[HSE06 hybrid DFT] regular Si-O bond near the a-La2O3/a-SiO2 interface, 2.7 Å into the amorphous SiO2 from interface 1, total charge 0, reaction: Si-O + a free H atom → Si• + H-O (remark: one path at one site in one model; an end point may not be fully relaxed; may include a change elsewhere in the stack; more than one step, with one saddle converged; not checked against measurements): energy of the transition state relative to the neutral site alone and a free H atom = 0.35 eV
[RPBE] missing O atom near the interface of a Si4O5N2 film on Si(001), 4.7 Å into the amorphous Si4O5N2 from interface 1, total charge 0, reaction: among the atoms of Si-Si + a free H atom, a step that forms Si-H (remark: one path at one site in one model; a more direct path may be much lower; a doubtful saddle; no saddle lies above both ends; more than one step, with one saddle converged; not checked against measurements): energy of the transition state relative to the neutral site alone and a free H atom = 0.22 eV